First-principles data

formula	case	theory	remark	enthalpy of reaction at 298 K [eV]
reaction Ru(CH2CHCHCH2)(PhEt)(g) + 12 (CH3)2NNH2(g) → Ru(s) + 12 CH3NCH2(g) + 12 HCN(g) + 20 H2(g)	PhEt: ethylbenzene	ωB97M-V with measured sublimation enthalpies	this method missed its lab check	16.01
reaction Rh(C2H4)2Cp(g) + 10 O2(g) → Rh(s) + 9 CO2(g) + 9/2 H2(g) + 2 H2O(g)	-	ωB97M-V with measured sublimation enthalpies	this method missed its lab check	-43.34